Relaxed structures from a DFT study of the etch step *Zn + *OH + HI(g) → *Zn-I + H2O(g) (HI turning OH into H2O) on hydroxylated wurtzite ZnO(10-10), with 3.0 terminal OH, 3.0 bridging OH and 3.0 H2O per nm²

They can include metastable forms, forms that only their symmetry keeps from distorting, and reference structures, such as a clean host or a free molecule. Many lattices were held, and may come from another functional. Learned potentials proposed many of the starting structures, and made any amorphous part.

A slab (33 H, 1 I, 80 O and 64 Zn atoms), relaxed in r2SCAN+rVV10 with the first 88 atoms held:
178
Lattice="12.9027 0 0 0 10.3924 0 0 0 30" pbc="T T F"
H 1.854 4.167 6.003
H 8.318 4.17 6.008
H 1.847 9.373 6
H 8.319 9.37 6.008
H 6.069 4.037 6.57
H 12.515 4.037 6.569
H 6.075 9.238 6.571
H 12.517 9.236 6.568
O 1.286 4.003 6.761
O 5.088 4.026 6.765
O 7.744 4.007 6.762
O 11.533 4.026 6.764
O 1.282 9.206 6.76
O 5.092 9.226 6.764
O 7.747 9.205 6.763
O 11.533 9.224 6.76
H 4.942 3.122 7.176
H 11.389 3.121 7.174
H 4.946 8.321 7.171
H 11.388 8.32 7.169
H 1.544 2.453 7.562
H 7.999 2.456 7.565
H 1.546 7.647 7.561
H 8.002 7.651 7.565
O 4.84 1.925 8.349
O 11.291 1.925 8.347
Zn 1.596 5.087 8.326
Zn 8.048 5.091 8.327
O 4.841 7.121 8.347
O 11.292 7.121 8.347
Zn 1.595 10.286 8.326
Zn 8.048 10.287 8.33
Zn 4.858 0.016 8.387
Zn 11.307 0.016 8.384
O 1.598 1.899 8.387
O 8.049 1.902 8.389
Zn 4.857 5.212 8.388
Zn 11.308 5.212 8.388
O 1.599 7.095 8.386
O 8.051 7.097 8.39
Zn 3.285 2.573 9.286
Zn 6.37 2.577 9.334
Zn 9.738 2.574 9.289
Zn 12.822 2.575 9.333
O 3.223 4.545 9.29
O 9.675 4.546 9.292
Zn 3.287 7.769 9.285
Zn 6.372 7.772 9.333
Zn 9.739 7.77 9.288
Zn 12.823 7.772 9.332
O 3.223 9.742 9.289
O 9.676 9.742 9.292
O 0.008 4.541 9.365
O 6.46 4.542 9.366
O 0.007 9.737 9.365
O 6.46 9.737 9.367
O 3.217 1.942 11.145
O 9.669 1.943 11.146
O 3.217 7.139 11.144
O 9.669 7.139 11.147
O 0 1.941 11.18
O 6.451 1.942 11.181
Zn 0.002 5.164 11.217
Zn 3.221 5.161 11.169
Zn 6.453 5.164 11.218
Zn 9.673 5.161 11.171
O 0 7.138 11.18
O 6.451 7.138 11.181
Zn 0.001 10.359 11.217
Zn 3.221 10.357 11.169
Zn 6.452 10.36 11.218
Zn 9.673 10.357 11.171
Zn 1.617 2.58 12.08
Zn 4.825 2.575 12.082
Zn 8.068 2.58 12.08
Zn 11.278 2.576 12.082
O 1.624 4.546 12.136
O 4.824 4.545 12.131
O 8.075 4.546 12.136
O 11.277 4.545 12.132
Zn 1.617 7.776 12.079
Zn 4.826 7.771 12.081
Zn 8.068 7.777 12.08
Zn 11.279 7.772 12.082
O 1.623 9.742 12.136
O 4.824 9.74 12.131
O 8.075 9.743 12.136
O 11.276 9.74 12.132
O 8.048 7.157 13.95
O 1.608 1.957 13.954
O 4.833 1.952 13.955
O 8.047 1.961 13.951
O 11.295 1.957 13.954
Zn 1.627 5.192 13.99
Zn 4.826 5.185 13.989
Zn 8.049 5.188 13.986
Zn 11.3 5.189 13.979
O 1.623 7.161 13.974
O 4.813 7.158 13.979
O 11.316 7.161 13.967
Zn 1.626 10.373 13.998
Zn 4.823 10.366 13.992
Zn 8.065 10.384 13.988
Zn 11.298 10.376 13.984
Zn 0.001 2.577 14.906
Zn 3.22 2.586 14.89
Zn 6.441 2.565 14.916
Zn 9.667 2.572 14.874
O 6.445 4.545 14.917
O 9.674 4.547 14.88
O 0.01 4.558 14.917
Zn 0.023 7.773 14.948
Zn 6.438 7.778 14.912
Zn 9.671 7.78 14.861
O 0.003 9.749 14.92
O 3.221 9.717 14.928
O 6.456 9.755 14.912
O 9.677 9.752 14.908
O 3.221 4.567 14.953
Zn 3.212 7.742 14.993
O 3.225 1.941 16.725
O 9.659 1.959 16.727
Zn 9.741 5.176 16.716
O 9.677 7.141 16.707
O 6.457 1.961 16.795
O 12.872 1.96 16.779
Zn 3.304 5.176 16.819
Zn 6.396 5.177 16.768
Zn 12.849 5.204 16.758
O 6.457 7.147 16.773
O 0.061 7.173 16.84
Zn 3.316 10.361 16.778
Zn 6.405 10.376 16.775
Zn 9.747 10.383 16.759
Zn 12.807 10.378 16.775
O 3.195 7.139 16.9
Zn 1.61 2.44 17.736
Zn 4.821 2.592 17.725
Zn 11.26 2.627 17.709
O 1.605 4.456 17.683
O 8.081 4.51 17.691
O 11.29 4.547 17.714
Zn 11.272 7.819 17.665
O 4.871 9.723 17.719
O 8.079 9.688 17.698
O 1.587 9.755 17.663
Zn 8.073 2.502 17.778
O 4.858 4.512 17.759
Zn 8.077 7.676 17.756
Zn 4.86 7.818 17.812
O 11.274 9.724 17.75
Zn 1.639 7.757 17.959
H 8.155 5.086 18.505
H 8.124 10.242 18.525
H 1.662 10.283 18.505
H 1.493 4.863 18.564
H 11.133 5.639 18.77
H 11.188 0.537 18.928
H 5.061 5.585 18.872
H 4.746 0.508 18.953
O 4.594 1.42 19.342
O 8.389 1.402 19.331
O 11.034 1.445 19.33
O 1.953 1.452 19.335
O 5.281 6.488 19.308
O 11.064 6.544 19.268
O 8.468 6.596 19.313
H 3.608 1.426 19.544
H 10.048 1.448 19.524
O 0.824 6.349 19.491
H 10.088 6.604 19.528
H 12.761 6.452 19.666
H 4.625 6.678 20.006
H 7.822 6.689 20.022
H 1.375 1.556 20.096
H 7.819 1.552 20.092
H 1.304 6.732 20.258
I 2.937 8.49 20.54

A slab (33 H, 1 I, 80 O and 64 Zn atoms), relaxed in r2SCAN+rVV10 with the first 88 atoms held:
178
Lattice="12.9027 0 0 0 10.3924 0 0 0 30" pbc="T T F"
H 1.854 4.167 6.003
H 8.318 4.17 6.008
H 1.847 9.373 6
H 8.319 9.37 6.008
H 6.069 4.037 6.57
H 12.515 4.037 6.569
H 6.075 9.238 6.571
H 12.517 9.236 6.568
O 1.286 4.003 6.761
O 5.088 4.026 6.765
O 7.744 4.007 6.762
O 11.533 4.026 6.764
O 1.282 9.206 6.76
O 5.092 9.226 6.764
O 7.747 9.205 6.763
O 11.533 9.224 6.76
H 4.942 3.122 7.176
H 11.389 3.121 7.174
H 4.946 8.321 7.171
H 11.388 8.32 7.169
H 1.544 2.453 7.562
H 7.999 2.456 7.565
H 1.546 7.647 7.561
H 8.002 7.651 7.565
O 4.84 1.925 8.349
O 11.291 1.925 8.347
Zn 1.596 5.087 8.326
Zn 8.048 5.091 8.327
O 4.841 7.121 8.347
O 11.292 7.121 8.347
Zn 1.595 10.286 8.326
Zn 8.048 10.287 8.33
Zn 4.858 0.016 8.387
Zn 11.307 0.016 8.384
O 1.598 1.899 8.387
O 8.049 1.902 8.389
Zn 4.857 5.212 8.388
Zn 11.308 5.212 8.388
O 1.599 7.095 8.386
O 8.051 7.097 8.39
Zn 3.285 2.573 9.286
Zn 6.37 2.577 9.334
Zn 9.738 2.574 9.289
Zn 12.822 2.575 9.333
O 3.223 4.545 9.29
O 9.675 4.546 9.292
Zn 3.287 7.769 9.285
Zn 6.372 7.772 9.333
Zn 9.739 7.77 9.288
Zn 12.823 7.772 9.332
O 3.223 9.742 9.289
O 9.676 9.742 9.292
O 0.008 4.541 9.365
O 6.46 4.542 9.366
O 0.007 9.737 9.365
O 6.46 9.737 9.367
O 3.217 1.942 11.145
O 9.669 1.943 11.146
O 3.217 7.139 11.144
O 9.669 7.139 11.147
O 0 1.941 11.18
O 6.451 1.942 11.181
Zn 0.002 5.164 11.217
Zn 3.221 5.161 11.169
Zn 6.453 5.164 11.218
Zn 9.673 5.161 11.171
O 0 7.138 11.18
O 6.451 7.138 11.181
Zn 0.001 10.359 11.217
Zn 3.221 10.357 11.169
Zn 6.452 10.36 11.218
Zn 9.673 10.357 11.171
Zn 1.617 2.58 12.08
Zn 4.825 2.575 12.082
Zn 8.068 2.58 12.08
Zn 11.278 2.576 12.082
O 1.624 4.546 12.136
O 4.824 4.545 12.131
O 8.075 4.546 12.136
O 11.277 4.545 12.132
Zn 1.617 7.776 12.079
Zn 4.826 7.771 12.081
Zn 8.068 7.777 12.08
Zn 11.279 7.772 12.082
O 1.623 9.742 12.136
O 4.824 9.74 12.131
O 8.075 9.743 12.136
O 11.276 9.74 12.132
O 1.596 1.96 13.954
O 4.843 1.959 13.958
O 8.052 1.959 13.954
O 11.296 1.959 13.961
Zn 1.608 5.187 13.992
Zn 4.849 5.18 13.987
Zn 8.071 5.188 13.99
Zn 11.301 5.181 13.988
O 1.599 7.158 13.954
O 4.847 7.155 13.958
O 8.057 7.159 13.954
O 11.3 7.156 13.96
Zn 1.61 10.382 13.995
Zn 4.84 10.379 13.987
Zn 8.055 10.381 13.995
Zn 11.297 10.377 13.989
Zn 3.215 2.578 14.882
Zn 6.452 2.572 14.921
Zn 9.669 2.578 14.887
Zn 12.901 2.574 14.93
O 0.006 4.555 14.94
O 3.226 4.553 14.904
O 6.463 4.553 14.928
O 9.68 4.553 14.911
Zn 0.001 7.772 14.931
Zn 3.219 7.776 14.878
Zn 6.456 7.774 14.917
Zn 9.675 7.776 14.887
O 0.006 9.752 14.942
O 3.225 9.751 14.919
O 6.448 9.754 14.945
O 9.674 9.751 14.909
O 3.216 1.949 16.73
O 9.665 1.953 16.736
O 9.668 7.149 16.736
O 3.215 7.155 16.728
O 0.002 1.958 16.811
O 6.453 1.95 16.799
Zn 3.304 5.188 16.751
Zn 6.408 5.186 16.785
Zn 9.762 5.182 16.761
Zn 12.84 5.18 16.806
O 0.003 7.157 16.812
O 6.46 7.161 16.797
Zn 3.304 10.375 16.771
Zn 6.375 10.368 16.812
Zn 9.756 10.378 16.759
Zn 12.843 10.375 16.808
Zn 4.821 2.638 17.691
Zn 11.268 2.621 17.724
O 1.629 4.507 17.7
O 4.848 4.544 17.725
O 8.08 4.504 17.707
Zn 4.824 7.803 17.707
Zn 11.27 7.818 17.725
O 1.626 9.699 17.721
O 8.071 9.704 17.71
Zn 1.628 2.508 17.78
Zn 8.077 2.497 17.779
O 11.289 4.532 17.756
Zn 1.631 7.693 17.788
Zn 8.082 7.7 17.781
O 4.827 9.723 17.797
O 11.286 9.729 17.753
H 1.683 5.072 18.526
H 8.128 5.069 18.53
H 1.686 10.263 18.543
H 8.125 10.269 18.533
H 11.183 0.52 18.923
H 4.771 0.585 18.929
H 4.766 5.695 18.881
H 11.184 5.722 18.931
O 1.976 1.413 19.328
O 8.375 1.397 19.338
O 11.036 1.426 19.339
O 4.617 1.489 19.335
O 1.956 6.555 19.314
O 4.618 6.596 19.316
O 8.376 6.593 19.335
O 11.032 6.627 19.341
H 10.053 1.434 19.535
H 3.628 1.486 19.524
H 3.633 6.594 19.509
H 10.048 6.633 19.533
H 1.436 1.547 20.112
H 7.801 1.556 20.093
H 7.799 6.747 20.09
H 1.466 6.762 20.116
H 3.987 9.257 20.07
I 3.349 9.166 21.561

A slab (33 H, 1 I, 80 O and 64 Zn atoms), relaxed in r2SCAN+rVV10 with the first 88 atoms held:
178
Lattice="12.9027 0 0 0 10.3924 0 0 0 30" pbc="T T F"
H 1.854 4.167 6.003
H 8.318 4.17 6.008
H 1.847 9.373 6
H 8.319 9.37 6.008
H 6.069 4.037 6.57
H 12.515 4.037 6.569
H 6.075 9.238 6.571
H 12.517 9.236 6.568
O 1.286 4.003 6.761
O 5.088 4.026 6.765
O 7.744 4.007 6.762
O 11.533 4.026 6.764
O 1.282 9.206 6.76
O 5.092 9.226 6.764
O 7.747 9.205 6.763
O 11.533 9.224 6.76
H 4.942 3.122 7.176
H 11.389 3.121 7.174
H 4.946 8.321 7.171
H 11.388 8.32 7.169
H 1.544 2.453 7.562
H 7.999 2.456 7.565
H 1.546 7.647 7.561
H 8.002 7.651 7.565
O 4.84 1.925 8.349
O 11.291 1.925 8.347
Zn 1.596 5.087 8.326
Zn 8.048 5.091 8.327
O 4.841 7.121 8.347
O 11.292 7.121 8.347
Zn 1.595 10.286 8.326
Zn 8.048 10.287 8.33
Zn 4.858 0.016 8.387
Zn 11.307 0.016 8.384
O 1.598 1.899 8.387
O 8.049 1.902 8.389
Zn 4.857 5.212 8.388
Zn 11.308 5.212 8.388
O 1.599 7.095 8.386
O 8.051 7.097 8.39
Zn 3.285 2.573 9.286
Zn 6.37 2.577 9.334
Zn 9.738 2.574 9.289
Zn 12.822 2.575 9.333
O 3.223 4.545 9.29
O 9.675 4.546 9.292
Zn 3.287 7.769 9.285
Zn 6.372 7.772 9.333
Zn 9.739 7.77 9.288
Zn 12.823 7.772 9.332
O 3.223 9.742 9.289
O 9.676 9.742 9.292
O 0.008 4.541 9.365
O 6.46 4.542 9.366
O 0.007 9.737 9.365
O 6.46 9.737 9.367
O 3.217 1.942 11.145
O 9.669 1.943 11.146
O 3.217 7.139 11.144
O 9.669 7.139 11.147
O 0 1.941 11.18
O 6.451 1.942 11.181
Zn 0.002 5.164 11.217
Zn 3.221 5.161 11.169
Zn 6.453 5.164 11.218
Zn 9.673 5.161 11.171
O 0 7.138 11.18
O 6.451 7.138 11.181
Zn 0.001 10.359 11.217
Zn 3.221 10.357 11.169
Zn 6.452 10.36 11.218
Zn 9.673 10.357 11.171
Zn 1.617 2.58 12.08
Zn 4.825 2.575 12.082
Zn 8.068 2.58 12.08
Zn 11.278 2.576 12.082
O 1.624 4.546 12.136
O 4.824 4.545 12.131
O 8.075 4.546 12.136
O 11.277 4.545 12.132
Zn 1.617 7.776 12.079
Zn 4.826 7.771 12.081
Zn 8.068 7.777 12.08
Zn 11.279 7.772 12.082
O 1.623 9.742 12.136
O 4.824 9.74 12.131
O 8.075 9.743 12.136
O 11.276 9.74 12.132
O 8.069 1.959 13.945
O 1.619 1.958 13.961
O 4.837 1.957 13.958
O 11.308 1.958 13.958
Zn 1.623 5.183 13.995
Zn 4.83 5.18 13.986
Zn 8.08 5.191 13.989
Zn 11.316 5.182 13.988
O 1.608 7.156 13.956
O 4.835 7.155 13.958
O 8.061 7.161 13.955
O 11.31 7.157 13.961
Zn 1.619 10.378 14.001
Zn 4.829 10.377 13.988
Zn 8.059 10.383 13.991
Zn 11.307 10.376 13.99
Zn 0.015 2.575 14.924
Zn 3.226 2.559 14.928
Zn 6.459 2.585 14.883
Zn 9.683 2.578 14.879
O 3.227 4.537 14.922
O 0.016 4.557 14.943
O 6.461 4.564 14.911
O 9.69 4.554 14.909
Zn 0.014 7.768 14.94
Zn 3.215 7.781 14.9
Zn 6.448 7.766 14.907
Zn 9.684 7.779 14.878
O 0.008 9.748 14.941
O 6.45 9.745 14.929
O 3.229 9.758 14.945
O 9.675 9.755 14.913
O 6.492 1.951 16.737
O 9.671 1.955 16.737
O 3.22 7.143 16.743
O 9.681 7.161 16.731
O 3.253 1.948 16.797
O 0.01 1.959 16.794
Zn 3.308 5.176 16.769
Zn 6.39 5.188 16.768
Zn 9.784 5.194 16.753
Zn 12.863 5.17 16.814
O 0.013 7.145 16.817
O 6.452 7.164 16.789
Zn 3.29 10.367 16.818
Zn 6.371 10.378 16.775
Zn 9.762 10.382 16.757
Zn 12.865 10.375 16.813
Zn 8.084 2.542 17.73
Zn 4.867 2.617 17.713
Zn 11.291 2.62 17.705
O 1.638 4.489 17.724
O 4.86 4.526 17.735
O 8.085 4.542 17.681
Zn 4.821 7.806 17.721
Zn 11.289 7.821 17.723
O 1.621 9.678 17.718
O 8.069 9.707 17.722
Zn 1.635 2.497 17.834
O 11.297 4.53 17.759
Zn 1.635 7.698 17.814
Zn 8.081 7.68 17.755
O 4.847 9.728 17.803
O 11.288 9.736 17.755
H 1.69 5.065 18.545
H 8.127 5.1 18.509
H 1.627 10.316 18.537
H 8.081 10.169 18.584
H 5.072 0.546 18.934
H 11.146 0.492 18.885
H 4.777 5.687 18.889
H 11.188 5.727 18.932
O 1.751 1.251 19.259
O 5.281 1.45 19.323
O 10.971 1.398 19.312
O 1.963 6.539 19.323
O 4.636 6.589 19.321
O 8.375 6.609 19.334
O 11.036 6.633 19.34
O 8.099 1.565 19.41
H 6.262 1.441 19.452
H 9.998 1.404 19.473
H 3.655 6.593 19.526
H 10.053 6.643 19.534
H 3.806 9.524 19.914
H 1.254 1.387 20.069
H 1.484 6.749 20.13
H 7.778 6.76 20.074
H 8.105 2.068 20.231
I 3.388 9.279 21.465

A slab (31 H, 1 I, 79 O and 64 Zn atoms), relaxed in r2SCAN+rVV10 with the first 88 atoms held:
175
Lattice="12.9027 0 0 0 10.3924 0 0 0 30" pbc="T T F"
H 1.854 4.167 6.003
H 8.318 4.17 6.008
H 1.847 9.373 6
H 8.319 9.37 6.008
H 6.069 4.037 6.57
H 12.515 4.037 6.569
H 6.075 9.238 6.571
H 12.517 9.236 6.568
O 1.286 4.003 6.761
O 5.088 4.026 6.765
O 7.744 4.007 6.762
O 11.533 4.026 6.764
O 1.282 9.206 6.76
O 5.092 9.226 6.764
O 7.747 9.205 6.763
O 11.533 9.224 6.76
H 4.942 3.122 7.176
H 11.389 3.121 7.174
H 4.946 8.321 7.171
H 11.388 8.32 7.169
H 1.544 2.453 7.562
H 7.999 2.456 7.565
H 1.546 7.647 7.561
H 8.002 7.651 7.565
O 4.84 1.925 8.349
O 11.291 1.925 8.347
Zn 1.596 5.087 8.326
Zn 8.048 5.091 8.327
O 4.841 7.121 8.347
O 11.292 7.121 8.347
Zn 1.595 10.286 8.326
Zn 8.048 10.287 8.33
Zn 4.858 0.016 8.387
Zn 11.307 0.016 8.384
O 1.598 1.899 8.387
O 8.049 1.902 8.389
Zn 4.857 5.212 8.388
Zn 11.308 5.212 8.388
O 1.599 7.095 8.386
O 8.051 7.097 8.39
Zn 3.285 2.573 9.286
Zn 6.37 2.577 9.334
Zn 9.738 2.574 9.289
Zn 12.822 2.575 9.333
O 3.223 4.545 9.29
O 9.675 4.546 9.292
Zn 3.287 7.769 9.285
Zn 6.372 7.772 9.333
Zn 9.739 7.77 9.288
Zn 12.823 7.772 9.332
O 3.223 9.742 9.289
O 9.676 9.742 9.292
O 0.008 4.541 9.365
O 6.46 4.542 9.366
O 0.007 9.737 9.365
O 6.46 9.737 9.367
O 3.217 1.942 11.145
O 9.669 1.943 11.146
O 3.217 7.139 11.144
O 9.669 7.139 11.147
O 0 1.941 11.18
O 6.451 1.942 11.181
Zn 0.002 5.164 11.217
Zn 3.221 5.161 11.169
Zn 6.453 5.164 11.218
Zn 9.673 5.161 11.171
O 0 7.138 11.18
O 6.451 7.138 11.181
Zn 0.001 10.359 11.217
Zn 3.221 10.357 11.169
Zn 6.452 10.36 11.218
Zn 9.673 10.357 11.171
Zn 1.617 2.58 12.08
Zn 4.825 2.575 12.082
Zn 8.068 2.58 12.08
Zn 11.278 2.576 12.082
O 1.624 4.546 12.136
O 4.824 4.545 12.131
O 8.075 4.546 12.136
O 11.277 4.545 12.132
Zn 1.617 7.776 12.079
Zn 4.826 7.771 12.081
Zn 8.068 7.777 12.08
Zn 11.279 7.772 12.082
O 1.623 9.742 12.136
O 4.824 9.74 12.131
O 8.075 9.743 12.136
O 11.276 9.74 12.132
O 1.603 1.963 13.958
O 4.849 1.954 13.956
O 8.051 1.956 13.954
O 11.287 1.957 13.956
Zn 1.617 5.189 13.988
Zn 4.85 5.179 13.991
Zn 8.056 5.177 13.999
Zn 11.285 5.181 13.986
O 1.617 7.159 13.96
O 4.839 7.154 13.965
O 8.061 7.151 13.953
O 11.304 7.155 13.958
Zn 1.619 10.383 13.993
Zn 4.853 10.373 13.988
Zn 8.061 10.38 13.996
Zn 11.279 10.377 13.986
Zn 3.23 2.585 14.875
Zn 6.455 2.572 14.935
Zn 9.661 2.58 14.893
Zn 12.893 2.574 14.908
O 6.448 4.549 14.932
O 0.006 4.554 14.924
O 3.221 4.563 14.923
O 9.68 4.554 14.91
Zn 0.009 7.781 14.905
Zn 3.228 7.767 14.912
Zn 6.457 7.761 14.917
Zn 9.676 7.762 14.888
O 3.23 9.739 14.91
O 6.459 9.742 14.941
O 9.673 9.738 14.921
O 0.001 9.757 14.923
O 3.238 1.958 16.723
O 9.675 1.957 16.739
O 9.694 7.129 16.741
Zn 9.759 0.001 16.766
O 6.457 1.95 16.808
O 12.879 1.972 16.794
Zn 6.475 5.12 16.834
Zn 9.647 5.127 16.791
Zn 3.318 5.184 16.771
Zn 12.829 5.189 16.764
O 6.468 7.129 16.785
O 0.035 7.157 16.788
O 3.211 7.154 16.794
Zn 3.341 10.386 16.75
Zn 6.406 10.382 16.806
Zn 12.819 10.388 16.779
Zn 1.629 2.448 17.733
Zn 4.84 2.621 17.724
Zn 11.258 2.637 17.725
O 1.613 4.475 17.687
Zn 8.083 7.713 17.705
Zn 4.862 7.814 17.72
Zn 11.285 7.819 17.679
O 8.088 9.693 17.713
O 1.629 9.758 17.656
Zn 8.083 2.591 17.798
O 4.84 4.537 17.754
O 8.074 4.519 17.755
O 11.288 4.565 17.758
Zn 1.626 7.76 17.765
O 4.852 9.72 17.755
O 11.293 9.723 17.756
H 1.677 10.289 18.499
H 8.139 10.285 18.526
H 1.615 4.861 18.583
H 11.206 5.583 18.741
H 4.9 5.639 18.839
H 4.742 0.525 18.936
H 11.196 0.542 18.937
H 8.16 5.633 18.878
O 1.938 1.413 19.328
O 4.588 1.431 19.34
O 8.383 1.367 19.291
O 11.028 1.445 19.341
O 8.281 6.546 19.333
O 11.096 6.52 19.263
O 4.958 6.56 19.298
H 3.602 1.44 19.53
H 10.035 1.437 19.507
H 9.22 6.557 19.604
H 4.189 6.625 19.886
H 11.843 6.591 19.881
H 7.831 1.514 20.065
H 1.357 1.562 20.081
I 1.562 6.974 20.239

A slab (31 H, 1 I, 79 O and 64 Zn atoms), relaxed in r2SCAN+rVV10 with the first 88 atoms held:
175
Lattice="12.9027 0 0 0 10.3924 0 0 0 30" pbc="T T F"
H 1.854 4.167 6.003
H 8.318 4.17 6.008
H 1.847 9.373 6
H 8.319 9.37 6.008
H 6.069 4.037 6.57
H 12.515 4.037 6.569
H 6.075 9.238 6.571
H 12.517 9.236 6.568
O 1.286 4.003 6.761
O 5.088 4.026 6.765
O 7.744 4.007 6.762
O 11.533 4.026 6.764
O 1.282 9.206 6.76
O 5.092 9.226 6.764
O 7.747 9.205 6.763
O 11.533 9.224 6.76
H 4.942 3.122 7.176
H 11.389 3.121 7.174
H 4.946 8.321 7.171
H 11.388 8.32 7.169
H 1.544 2.453 7.562
H 7.999 2.456 7.565
H 1.546 7.647 7.561
H 8.002 7.651 7.565
O 4.84 1.925 8.349
O 11.291 1.925 8.347
Zn 1.596 5.087 8.326
Zn 8.048 5.091 8.327
O 4.841 7.121 8.347
O 11.292 7.121 8.347
Zn 1.595 10.286 8.326
Zn 8.048 10.287 8.33
Zn 4.858 0.016 8.387
Zn 11.307 0.016 8.384
O 1.598 1.899 8.387
O 8.049 1.902 8.389
Zn 4.857 5.212 8.388
Zn 11.308 5.212 8.388
O 1.599 7.095 8.386
O 8.051 7.097 8.39
Zn 3.285 2.573 9.286
Zn 6.37 2.577 9.334
Zn 9.738 2.574 9.289
Zn 12.822 2.575 9.333
O 3.223 4.545 9.29
O 9.675 4.546 9.292
Zn 3.287 7.769 9.285
Zn 6.372 7.772 9.333
Zn 9.739 7.77 9.288
Zn 12.823 7.772 9.332
O 3.223 9.742 9.289
O 9.676 9.742 9.292
O 0.008 4.541 9.365
O 6.46 4.542 9.366
O 0.007 9.737 9.365
O 6.46 9.737 9.367
O 3.217 1.942 11.145
O 9.669 1.943 11.146
O 3.217 7.139 11.144
O 9.669 7.139 11.147
O 0 1.941 11.18
O 6.451 1.942 11.181
Zn 0.002 5.164 11.217
Zn 3.221 5.161 11.169
Zn 6.453 5.164 11.218
Zn 9.673 5.161 11.171
O 0 7.138 11.18
O 6.451 7.138 11.181
Zn 0.001 10.359 11.217
Zn 3.221 10.357 11.169
Zn 6.452 10.36 11.218
Zn 9.673 10.357 11.171
Zn 1.617 2.58 12.08
Zn 4.825 2.575 12.082
Zn 8.068 2.58 12.08
Zn 11.278 2.576 12.082
O 1.624 4.546 12.136
O 4.824 4.545 12.131
O 8.075 4.546 12.136
O 11.277 4.545 12.132
Zn 1.617 7.776 12.079
Zn 4.826 7.771 12.081
Zn 8.068 7.777 12.08
Zn 11.279 7.772 12.082
O 1.623 9.742 12.136
O 4.824 9.74 12.131
O 8.075 9.743 12.136
O 11.276 9.74 12.132
O 8.058 7.156 13.946
O 1.596 1.96 13.957
O 4.828 1.958 13.956
O 8.048 1.963 13.954
O 11.29 1.959 13.958
Zn 1.604 5.183 13.999
Zn 4.82 5.177 13.99
Zn 8.055 5.188 13.99
Zn 11.29 5.178 13.99
O 1.606 7.155 13.965
O 4.823 7.15 13.96
O 11.296 7.151 13.96
Zn 1.61 10.378 13.997
Zn 4.823 10.376 13.985
Zn 8.062 10.386 13.99
Zn 11.294 10.377 13.986
Zn 3.209 2.588 14.891
Zn 6.438 2.566 14.913
Zn 9.665 2.579 14.883
Zn 12.896 2.575 14.924
O 6.446 4.545 14.917
O 3.212 4.566 14.948
O 9.666 4.555 14.918
O 12.899 4.556 14.948
Zn -0.001 7.764 14.93
Zn 3.215 7.751 14.932
Zn 6.445 7.781 14.883
Zn 9.671 7.774 14.885
O -0.001 9.743 14.928
O 3.219 9.727 14.915
O 9.674 9.748 14.909
O 6.448 9.76 14.917
O 3.226 1.937 16.727
O 9.662 1.956 16.732
O 6.465 7.15 16.737
O 9.66 7.15 16.74
O 12.879 1.941 16.795
O 6.441 1.958 16.792
Zn 3.293 5.178 16.818
Zn 6.367 5.184 16.761
Zn 9.748 5.185 16.762
Zn 12.822 5.182 16.817
O 3.217 7.149 16.816
O 0.004 7.154 16.815
Zn 3.318 10.362 16.762
Zn 6.374 10.375 16.78
Zn 9.765 10.381 16.756
Zn 12.821 10.357 16.794
Zn 4.814 2.614 17.726
Zn 11.264 2.617 17.727
O 1.604 4.442 17.699
O 8.057 4.505 17.72
Zn 8.062 7.735 17.721
Zn 4.85 7.8 17.75
O 1.622 9.729 17.67
O 8.072 9.733 17.687
Zn 1.617 2.426 17.756
Zn 8.065 2.477 17.762
O 4.846 4.526 17.761
O 11.269 4.528 17.763
Zn 1.612 7.724 17.831
Zn 11.273 7.802 17.752
O 4.848 9.711 17.753
O 11.278 9.713 17.758
H 1.675 10.259 18.514
H 8.117 10.29 18.516
H 1.607 4.845 18.596
H 8.06 4.967 18.583
H 4.749 0.511 18.927
H 11.183 0.513 18.929
H 5.042 5.695 18.949
H 11.081 5.693 18.945
O 1.956 1.383 19.336
O 4.601 1.418 19.336
O 8.369 1.403 19.337
O 11.034 1.421 19.337
O 5.266 6.599 19.328
O 10.86 6.597 19.328
H 6.249 6.59 19.443
H 9.878 6.588 19.446
O 8.059 6.757 19.402
H 3.616 1.423 19.536
H 10.053 1.43 19.537
H 1.397 1.538 20.103
H 7.79 1.56 20.089
I 1.603 6.82 20.195
H 8.062 7.262 20.223
